Calculated properties

Formula	System	Method	Result
scandium and vanadium co-doped HfO2, monoclinic P21/c polymorph, 3.12% and 3.12% of cation sites respectively	zero external stress, random alloy modelled by one Hf30ScVO64 SQS	r2SCAN+rVV10	mean Bader charge of Sc 2.13 e; mean Bader charge of Hf 2.72 e; mean Bader charge of V 2.34 e; mean Bader charge of O -1.35 e
antipolar orthorhombic ZrO2 (space group Pbca) in which scandium substitutes for 3.12% of the cations and chlorine for 1.56% of the anions	zero external stress, random alloy modelled by one Zr31ScO63Cl SQS	r2SCAN+rVV10	mean Bader charge of Sc 2.07 e; mean Bader charge of Zr 2.69 e; mean Bader charge of O -1.34 e; mean Bader charge of Cl -0.69 e
tetragonal P42/nmc Hf0.5Zr0.5O2 with Sc and V substituting 9.38% and 9.38% of the cations, respectively	zero external stress, random alloy modelled by one Hf13Zr13Sc3V3O64 SQS	r2SCAN+rVV10	mean Bader charge of Sc 2.14 e; mean Bader charge of Hf 2.74 e; mean Bader charge of Zr 2.69 e; mean Bader charge of V 2.33 e; mean Bader charge of O -1.31 e